DFT results

[HSE] Ir2K2Te3Se (Cm, No. 8) (remark: doubtful: it includes the strain energy of another functional's geometry): excess enthalpy over a mechanical mixture of R-3m KIrTe2 and R-3m KIrSe2 = 16.53 meV per atom